With rVV10, we obtain for Na(In) (6-fold site) in In₃Se₄ (space group R3̄m, no. 166) (1 out of 12) (remark: doubtful) a substitution energy E_sub of -1.06 eV.
Calculations on Bi(Te) (next to 1 Hg, 1 Mg and 2 Zn) in Mg₂HgZnTe₄ (space group Pm, no. 6) (1 out of 16) with DFT (LDA) (remark: doubtful: it includes the strain energy of another functional's geometry) yield a substitution energy E_sub of 1.68 eV.
With DFT-HSE06, we obtain for Hf(Sc) (next to 7 Ga) in Sc₄PdGa₃ (space group Pmm2, no. 25) (1 out of 16) a substitution energy E_sub of 0.49 eV.
Calculations on Ni(Ga) (site 2 of 2) in β-Ga₂Se₃ (1 out of 12) with r2SCAN+rVV10 (remark: doubtful: it includes the strain energy of another functional's geometry) yield a substitution energy E_sub of 1.85 eV.
With r2SCAN+rVV10+SOC, we obtain for Zr(Al) in rhombohedral BiAlO₃ (space group R3c, no. 161) (1 out of 8) a substitution energy E_sub of 0.38 eV.
Calculations on Ti(Ga) (site 3 of 3) in Ga₃AlNAs₃ (space group Pmm2, no. 25) (1 out of 12) with SOGGA11 (remark: doubtful: it includes the strain energy of another functional's geometry) yield a substitution energy E_sub of -1.93 eV.
With DFT-PBEsol, we obtain for As(O) (site 1 of 2) in ramsdellite-type TiO₂ (1 out of 16) a substitution energy E_sub of 6.82 eV.
With optB88-vdW, we obtain for Mg(Ga) (next to 1 As and 3 P) in In₄Ga₂P₃As₃ (space group Pm, no. 6) (1 out of 4) (remark: doubtful: it includes the strain energy of another functional's geometry) a substitution energy E_sub of -0.16 eV.
Calculations on Li(Ag) in YRhAuAg (space group Pmmm, no. 47) (1 out of 8) with DFT-PBEsol yield a substitution energy E_sub of -0.16 eV.
Calculations on Au(Pd) (next to 4 Ag and 8 Pd) in HfPd₆Ag (space group P4/mmm, no. 123) (1 out of 24) with DFT-HSE06 yield a substitution energy E_sub of -0.31 eV.
Calculations on Hf(Nb) (next to 1 C and 4 N) in AlNbCN (space group P3m1, no. 156) (1 out of 12) with optPBE-vdW (remark: doubtful: it includes the strain energy of another functional's geometry) yield a substitution energy E_sub of -0.94 eV.
Calculations on C(N) (site 4 of 5) in Sc₃GaAlN₅ (space group R3m, no. 160) (1 out of 20) with DFT-HSE06 (remark: doubtful: it includes the strain energy of another functional's geometry) yield a substitution energy E_sub of 4.22 eV.
With BEEF-vdW, we obtain for Gd(Sr) in antiferrodistortive SrTiO₃ (1 out of 8) (remark: doubtful: it includes the strain energy of another functional's geometry) a substitution energy E_sub of -0.39 eV.
With DFT-PBEsol, we obtain for Ge(In) in Zr₅In₂Sn (space group I4/mcm, no. 140) (1 out of 8) a substitution energy E_sub of -1.63 eV.
Calculations on B(C) (site 2 of 2) in HfNb₂Ti₃C₆ (space group C2/m, no. 12) (1 out of 18) with MACE-MPA-0 (machine-learned potential) yield a substitution energy E_sub of 0.73 eV.
With GAM, we obtain for Fe(Cu) in SrCu₂O₂ (space group I4₁/amd, no. 141) (1 out of 12) (remark: doubtful: it includes the strain energy of another functional's geometry) a substitution energy E_sub of 0.68 eV.